DFT results

At the DFT-LDA level, a 2D sheet of CdI2-type hafnium(IV) sulfide (1 layer) shows an E_vac − E_VBM of 6.53 eV.
According to HSE06 hybrid DFT, the (100) surface plane of Fe5Ga (space group C2/m) (10.4 Å film) has a net magnetic moment μ of 2.39 μB/atom.
According to rev-vdW-DF2, Rh substituting for Lu in LuTaO4 (space group P2/c) (1 in 4) (remark: doubtful: it includes the strain energy of another functional's geometry) has an energy of substitution of 8.51 eV.
According to HSE12s, V2Ru (space group P-3m1) has a calculated electronic band gap of 0.00 eV.
According to r2SCAN meta-GGA, MgAc2O4 (space group I4/mmm) has an electron band mass of 0.49 m_0.
According to DD-RSH-CAM, Rb2AcLaS4 (space group P2/m) has a calculated largest spacing between adjacent energy levels near the Fermi level of 4.374 eV and a calculated HOMO-LUMO gap of 4.374 eV.
At the MVS level, the (001) surface of Ni4Al (space group I4/m) (7.1 Å film) shows a calculated electronic band gap of 0.00 eV.
According to PET-OMat-S+D3(BJ) (machine-learned potential), Y5ScN6 (space group C2/m) has a V/N of 13.9 A^3/atom.